Computed values

the reaction RuOF* → RuO* + F* on Ru(0001) precovered with 13.8 Zn per nm², 1.02 nm² cell by rev-vdW-DF2 → stretched Ru-F bond length in the TS geometry (bond breaking) 2.67 Å, magnitude of the TS imaginary frequency with the slab atoms held fixed 140 cm⁻¹, net QTAIM charge on the adsorbate in the transition state -1.43 e, zero-point vibrational energy correction to the forward reaction barrier -0.01 eV
RuF(a) → Ru(a) + F(a) dissociation step on the Al-terminated RuAl(100) facet by rev-vdW-DF2 (remark: an earlier saddle may be higher) → stretched Ru-F bond length in the TS geometry (bond breaking) 3.14 Å, magnitude of the TS imaginary frequency with the slab atoms held fixed 80 cm⁻¹, net QTAIM charge on the adsorbate in the transition state -2.79 e, zero-point vibrational energy correction to the forward reaction barrier -0.01 eV